Calculated properties

Crystal; Theory; Remark; D-band centre of top-layer Co relative to the Fermi level [eV]
Co(0001) with Ge in a quarter of its top layer; RPBE; the added element's arrangement is assumed; -1.45
one layer of pseudomorphic Co on Ru(0001); DFT (PBEsol); the added element's arrangement is assumed; -1.24